## amorphous sp² network of BN, one NH3 molecule, at one cell's bottleneck, in a ring of 6 B and 6 N atoms, centred 1.88 Å from the nearest atom of the undisturbed glass, closest contact H to N 1.82 Å
r²SCAN+rVV10 results
remark: the glass is a bond-switching model; for the intact gas, which may also react with the glass; a lower path may be missing
hopping distance for the barrier crossing: 4.3 Å
maximum net displacement of a glass atom in the jump over the barrier: 0.4 Å
Em of that single hop from its higher-energy site (coarser settings): 2.36 eV
single-hop migration barrier from the deeper site (coarser settings): 3.79 eV

## amorphous C96H54 (a-C:H, [H] = 36 at.%), one Kr atom, at one cell's bottleneck, centred 1.49 Å from the nearest atom of the undisturbed glass, closest contact Kr to H 1.94 Å
r²SCAN+rVV10 results
remark: the glass is a bond-switching model
hopping distance for the barrier crossing: 6.9 Å
maximum net displacement of a glass atom in the jump over the barrier: 0.4 Å
Em of that single hop from its higher-energy site (coarser settings): 3.67 eV
single-hop migration barrier from the deeper site (coarser settings): 4.63 eV